First-principles data

With ωB97X-D3(BJ), we obtain for the gas-phase abstraction IrH(CO)4 + O → Ir(CO)4 + OH a Hirshfeld atomic charge of iridium in product 1 of -0.04 e, an O-H bond length in the second product (bond formed by the reaction) of 0.98 angstrom, a BO_Mayer(O–H) of the new bond in product 2 of 0.99 and a Hirshfeld charge at the O center of the second product of -0.17 e.